| crystal | symmetry | case | method | PBEsol+U+V average voltage for complete sodium deintercalation [V] |
|---|---|---|---|---|
| Na2MnSO4F2 | C2/c, monoclinic | element: Na | PBEsol+U+V (each end's U and V by linear response) | 4.44 |